[G0W0@ωB97X-D3(BJ)//ωB97X-D3(BJ)] gaseous c-C2H4O, name: ethylene oxide: ionization energy of occupied level 1, counted from the highest, degenerate levels grouped = 10.9 eV, ionization energy of occupied level 2, counted from the highest, degenerate levels grouped = 11.9 eV, ionization energy of occupied level 3, counted from the highest, degenerate levels grouped = 14.2 eV, ionization energy of occupied level 4, counted from the highest, degenerate levels grouped = 14.3 eV, ionization energy of occupied level 5, counted from the highest, degenerate levels grouped = 16.8 eV, ionization energy of occupied level 6, counted from the highest, degenerate levels grouped = 17.8 eV
[G0W0@ωB97X-D3(BJ)//ωB97X-D3(BJ)] gaseous pyrimidine: ionization energy of occupied level 1, counted from the highest, degenerate levels grouped = 10.0 eV, ionization energy of occupied level 2, counted from the highest, degenerate levels grouped = 10.5 eV, ionization energy of occupied level 3, counted from the highest, degenerate levels grouped = 11.4 eV, ionization energy of occupied level 4, counted from the highest, degenerate levels grouped = 11.4 eV, ionization energy of occupied level 5, counted from the highest, degenerate levels grouped = 14.6 eV, ionization energy of occupied level 6, counted from the highest, degenerate levels grouped = 14.7 eV
[G0W0@ωB97X-D3(BJ)//ωB97X-D3(BJ)] gaseous SiMe2(vinyl), name: dimethyl(vinyl)silicon (remark: not checked against measurements): ionization energy of occupied level 1, counted from the highest, degenerate levels grouped = 7.3 eV, ionization energy of occupied level 2, counted from the highest, degenerate levels grouped = 10.2 eV, ionization energy of occupied level 3, counted from the highest, degenerate levels grouped = 10.5 eV, ionization energy of occupied level 4, counted from the highest, degenerate levels grouped = 11.1 eV, ionization energy of occupied level 5, counted from the highest, degenerate levels grouped = 11.3 eV, ionization energy of occupied level 6, counted from the highest, degenerate levels grouped = 13.6 eV
[G0W0@ωB97X-D3(BJ)//ωB97X-D3(BJ)] gaseous ZnEt(OSiH3), name: ethyl(siloxo)zinc: ionization energy of occupied level 1, counted from the highest, degenerate levels grouped = 10.4 eV
[G0W0@ωB97X-D3(BJ)//ωB97X-D3(BJ)] gaseous Ti(NH2)2(NMe2), name: diamido(dimethylamido)titanium (remark: not checked against measurements): ionization energy of occupied level 1, counted from the highest, degenerate levels grouped = 6.5 eV, ionization energy of occupied level 2, counted from the highest, degenerate levels grouped = 8.4 eV, ionization energy of occupied level 3, counted from the highest, degenerate levels grouped = 9.4 eV, ionization energy of occupied level 4, counted from the highest, degenerate levels grouped = 11.1 eV, ionization energy of occupied level 5, counted from the highest, degenerate levels grouped = 12.3 eV, ionization energy of occupied level 6, counted from the highest, degenerate levels grouped = 12.8 eV
[G0W0@ωB97X-D3(BJ)//ωB97X-D3(BJ)] gaseous SbCl3(NH3), name: amminetrichloroantimony: ionization energy of occupied level 1, counted from the highest, degenerate levels grouped = 9.9 eV
[G0W0@ωB97X-D3(BJ)//ωB97X-D3(BJ)] gaseous SO2I2, name: diiododioxosulfur: ionization energy of occupied level 1, counted from the highest, degenerate levels grouped = 10.3 eV, ionization energy of occupied level 2, counted from the highest, degenerate levels grouped = 10.5 eV, ionization energy of occupied level 3, counted from the highest, degenerate levels grouped = 10.7 eV, ionization energy of occupied level 4, counted from the highest, degenerate levels grouped = 11.2 eV, ionization energy of occupied level 5, counted from the highest, degenerate levels grouped = 11.4 eV, ionization energy of occupied level 6, counted from the highest, degenerate levels grouped = 13.0 eV
[G0W0@ωB97X-D3(BJ)//ωB97X-D3(BJ)] gaseous RhF2, name: rhodium difluoride (remark: not checked against measurements): ionization energy of occupied level 1, counted from the highest, degenerate levels grouped = 10.9 eV, ionization energy of occupied level 2, counted from the highest, degenerate levels grouped = 11.1 eV, ionization energy of occupied level 3, counted from the highest, degenerate levels grouped = 12.2 eV, ionization energy of occupied level 4, counted from the highest, degenerate levels grouped = 12.7 eV, ionization energy of occupied level 5, counted from the highest, degenerate levels grouped = 14.0 eV, ionization energy of occupied level 6, counted from the highest, degenerate levels grouped = 14.5 eV